First-principles data

Task: estimate the DFT-r2SCAN result for substitutional Sc on the Sr site (ScSr) (site 3 of 4) in Sr7Ca3 intermetallic [C2/m, #12] (2.86% Sc doping).
Answer: DOS near EF (about ±0.4 eV) 1.231 states/eV per atom

Q: What does DFT-PBEsol give for Zr substituting for Nb (7-fold site) in Nb2B3 [Cmcm] (12.5% Zr)?
A: The DOS near EF (about ±0.4 eV) is 0.278 states/eV per atom.

Task: estimate the DFT-HSE06 result for the tantalum ruthenium phosphide TaRuP [Pnma, #62].
Answer: DOS near EF (about ±0.4 eV) 0.198 states/eV per atom

Task: estimate the DFT-HSE06 result for a neutral Si-site vacancy (VSi) (8-fold site) in strontium silicide Sr3Si5 [P31m, #157] (supercell of 48 atoms).
Answer: DOS near EF (about ±0.4 eV) 0.239 states/eV per atom